Computed values

r2SCAN meta-GGA run on hexagonal Y₃ZnNiCuAl₃ (space group P6̄, no. 174) finished: phonon-limited basal-plane resistivity at 300 K = 44.75 μΩ cm, c-axis electron-phonon resistivity at 300 K = 34.61 μΩ cm, electron-phonon coupling parameter = 0.425, mean free path of electrons at 300 K = 4.391 nm
PBEsol+DMFT run on cubic RuPtP (space group F4̄3m, no. 216) finished: largest long-lived d-shell local moment in the paramagnetic state = 0.054 μ_B, largest instantaneous d-shell moment m_inst = 1.458 μ_B, QP mass enhancement = 1.106
r2SCAN meta-GGA run on CaZnAl (space group Imma) finished: mean density of states in a window of roughly ±0.2 eV centred on E_F = 0.390 states/eV per atom, Drude ħω_p (rms average over x, y and z) = 5.280 eV, orientation-averaged ρλ product = 13.68 10⁻¹⁶ Ω m²
DFT-LDA run on monoclinic molybdenum diarsenide (space group C2/m, no. 12) finished: lowest ω_opt(Γ) (< 0 if imaginary) = 142.1 cm⁻¹